Simulation summary

FeMnNi2 in P4/mmm was studied in PBEsol+DMFT, where its largest long-lived d-shell local moment in the paramagnetic state equals 2.764 μ_B and its maximum equal-time d-shell moment equals 3.162 μ_B. The (010) surface of CuMnBiSe3 in P21/m (7.9 Å film) was studied in HSE (remark: not the ground state), where its CBM depth below vacuum equals 3.99 eV. Mo_Nb^{0} in ordered Ta0.5Nb0.5Mo2P3 in P-6m2 (48-atom cell, chemical potentials of the pure elements) was studied in r²SCAN, where its formation enthalpy equals 0.69 eV. Within r²SCAN, the (001) ordered VTa0.5Nb0.5O4 surface in Immm (thickness t = 10.0 Å) is found to have an average nearest-neighbor distance of 1.937 angstrom, a distance between the top and bottom atomic planes of the slab of 9.205 angstrom and a shortest interatomic distance d_min of 1.867 angstrom. A (001) film of CoTh (~8 Å thick) was studied in r2SCAN+rVV10, where its DOS near E_F (about ±0.2 eV) equals 0.871 states/eV per atom. The (001) surface of Nb6Mn5Ru in Immm (6.5 Å film) was studied in HISS (remark: doubtful), where its work function φ equals 4.25 eV. Ga_Sn in SnCaF6 in Fm-3m (site fraction 1/4) was studied in r²SCAN, where its total magnetization of the cell equals 1 μ_B and its highest spin magnetic moment among all atomic sites equals 0.149 μ_B. Within GGA-PBEsol, Ag substituting for Mg (site 1 of 3) in Mg3SeTe2 in Cc (1 in 18) is found to have a total magnetization of the cell of 0.961 μ_B and a highest spin magnetic moment among all atomic sites of 0.166 μ_B.